compound  system  method  remark  vacuum-referenced VBM of the slab's upper half [eV]  CBM of the slab's upper half vs. vacuum [eV]
reconstructed fluorinated wurtzite ZnO(10-10) surface bearing F, after adsorption of 3.0 HF molecules per nm²  A = 1.34 nm² per surface cell  HSE06//r2SCAN+rVV10  a rebuilt layer, which a real surface needn't reach  -8.08  -4.80